formula  system  functional  remark  (+1/0) charge transition level above the VBM of GaAs [eV]
•As≡Ga2Al dangling bond with an added H, near the Al₂O₃/GaAs(001) interface with As termination  bottom As-terminated (001) GaAs/Al₂O₃ interface #2, site 1.0 Å into GaAs  HISS  one site in one model; one charge is only metastable; a lower structure may be missing; a nearby site is lower; a lower state of another sort isn't counted; the same calculation in HSE06 missed its lab check  -0.24